First-principles data

According to DFT-r2SCAN, off-center substitutional F on the Ni site in NiAl (Pm$\bar{3}$m) (CsCl-type, supercell with 108 lattice sites) (remark: not checked against measurements) has a site-preference energy vs. off-center F in an Al vacancy, at equal Δμ for all host elements of 1.90 eV and a site preference energy (by which it's more stable than interstitial F, with the chemical potentials of the host's elements equally far below the pure elements') of 1.59 eV.